Computed values

formula & symmetry & method & result \\
\hline
Sc$_5$Te$_4$ (120) surface & I4/m & r2SCAN+rVV10 & specific surface energy 0.61 J/m² \\
CuMgVO$_4$ & Cmcm & r²SCAN & density 4.39 g cm⁻³; energy above the convex hull of competing phases 19 meV/atom; atomisation energy per atom 5.37 eV atom⁻¹ \\
SrGe$_4$O$_9$ & C2 & r²SCAN & r2SCAN Boltzmann-transport lattice thermal conductivity κ$_l$ along the best-conducting direction at 300 K 7.79 W m⁻¹ K⁻¹ \\
Ba$_3$Nb$_2$O$_8$ & R$\bar{3}$ & HSE & calculated E$_g$ 6.17 eV \\
Mg$_3$Si$_4$O$_{10}$(O$_2$) & Cc & r2SCAN+rVV10 & density 2.74 g cm⁻³; energy above the convex hull of competing phases 118 meV/atom; atomisation energy per atom 5.93 eV atom⁻¹ \\
Ta$_3$W$_2$Mo$_4$ & I4/mmm & r2SCAN+rVV10 & V/N 16.2 Å³/atom \\
Sr$_3$Ta$_5$O$_{15}$ & P4/mbm & r²SCAN & heat of formation -3.25 eV atom⁻¹ \\
PrCuCd & P$\bar{6}$2m & r²SCAN & heat of formation -0.28 eV atom⁻¹ \\
Sc$_2$Cu$_{17}$ & P6$_3$/mmc & r²SCAN & G 48 GPa; Young's modulus 129 GPa \\
Hg$_2$SiSe$_4$ & I$\bar{4}$2m & HSE & V/N 28.3 Å³/atom \\
MgFe$_2$ & Fd$\bar{3}$m & r²SCAN & G 44 GPa; Young's modulus 115 GPa \\
Cs$_2$CeO$_3$ & Cmc2$_1$ & r²SCAN & density 5.22 g cm⁻³; energy above the convex hull of competing phases -37 meV/atom; atomisation energy per atom 4.83 eV atom⁻¹ \\